{"compound": "Fe2Ni3", "space_group": "R-3m, no. 166", "method": "MACE-MPA-0 (machine-learned potential)", "bulk modulus B0 [GPa]": 180}
{"compound": "ordered Hg0.375Zn0.625S", "space_group": "Pm, no. 6", "system": "uniaxially strained by +3% along [010], zero transverse strain", "method": "LDA", "directionally averaged hole effective mass (harmonic mean) [m_0]": 0.250, "uniaxial stress (tension positive) [GPa]": 3.082}
{"compound": "ZrTi6N7", "space_group": "C2/m, no. 12", "method": "r²SCAN", "average DOS within approximately ±0.4 eV of the Fermi level [states/eV per atom]": 0.404}
{"compound": "SnBi2Sb2Te7", "space_group": "P3m1, no. 156", "system": "under biaxial strain of +2.4% in the (0001) plane", "method": "PBE0@PBE", "remark": "doubtful: the step to a band edge, which was taken from another method's bands, may not hold here", "calculated direct gap Eg,dir [eV]": 0.638}